crystal  symmetry  system  functional  remark  result  experimental value
Sc5AlB2N8  P3m1  pressurized to 3 GPa  r2SCAN  doubtful: two programs disagree under PBEsol  lattice parameter c 20.16 Å  -
AgCrTe2  R-3m  -  r2SCAN  -  magnetic moment 0.75 μB/atom  -
FeCoMnNi  P2/m  -  PBEsol  not the ground state  electronic density of states near the Fermi level (within about 0.2 eV) 1.401 states/eV per atom; mean magnitude of the group velocity on the Fermi surface 2.322 10⁵ m/s; spin polarisation near the Fermi level 40.70 %; highest spin moment of any atom 2.017 Bohr magnetons  -
ordered Mg0.25Cd0.75Se  C2/m  +2% [100] uniaxial strain  r2SCAN  -  total energy per atom referenced to zero strain 2.326 meV per atom; uniaxial stress (tension positive) 1.786 GPa  -
TlVF8  Amm2  +1% [001] uniaxial strain  r2SCAN  -  cell volume per atom 13.4 Å³/atom  -
neptunium(III) fluoride  P6_3/m  -  PBEsol  -  lattice parameter a 6.135 Å; lattice parameter c 3.804 Å; ρ 7.877 g/cc; mean NN distance 2.385 Å  NpF3 (P-3c1): density 9.12 g/cm³ (298 K)
NaPrRuH6  F-43m  -  SevenNet-0 (machine-learned potential)  -  cell volume per atom 10.5 Å³/atom  -
IrPt2Al4  C2/m  -  PET-OMAD-S (machine-learned potential)  without LO-TO splitting  highest Γ-point phonon frequency 391 cm⁻¹  -
C2F6Zn  P2_1/c  pressurized to 2 GPa  HSE06+D3  -  calculated direct band gap 7.642 eV  -
La2NiCd4Ge2  I4/mmm  -  PBEsol  -  cell volume per atom 22.5 Å³/atom  -
C10H7I2NO3S  P-1  -  rVV10  -  cell volume per atom 12.9 Å³/atom  -
YAlPAs  Cm  -  MS2  -  calculated direct band gap 0.390 eV  -
Sc4RuAg3  P4/mmm  -  PBEsol  without LO-TO splitting  highest Γ-point phonon frequency 295 cm⁻¹  -
H2Ca2O3  P-3m1  -1.6% [11-20] uniaxial strain  HSE06+BSE  -  median energy of optical transitions 9.035 eV  -
CaBi2ZrO6  R3  -  MACE-MPA-0+D3(BJ) (machine-learned potential)  -  E_form -2.46 eV/atom  -
Co2NiCu3Sn2  Pm  +0.5% [001] uniaxial strain  SevenNet-0 (machine-learned potential)  -  cell volume per atom 13.5 Å³/atom  -